Calculated properties

Within ωB97M-V/SMD//B3LYP-D4, the aqueous reaction of the F⁻ ion with B(OH)₂-OSi(OH)₃ (a cluster representing borosilicate glass) that breaks the B-O bond (6 additional explicit water molecules, 1 M etchant, associative mechanism) (remark: this method missed its lab check; the change with temperature is unreliable) is found to have a Gibbs energy barrier at 80 °C (largest rise from the reactants or any minimum reached first) of 58.1 kJ/mol and a log10 of the Eyring rate per bond in s⁻¹ (80 °C, 1 mol/L of etchant) of 4.3.

Within rev-vdW-DF2, gaseous WC4F6O4 in the saturated vapor over solid W2(O2CCF3)4 (molecules joined by long bonds, space group P-1, 1 formula unit per primitive cell, hypothetical packing copied from the Mo analogue) (remark: this method missed its lab check on differences between like compounds; melting and decomposition are ignored; this method overstates metal-organics' vapor pressures, on average over tenfold; a very soft mode may overstate the entropy and pressure; this functional's sublimation energies depend on the pseudopotentials) is found to have a mole fraction (at the temperature where the vapor pressure is 1 Torr) of 3.3e-48.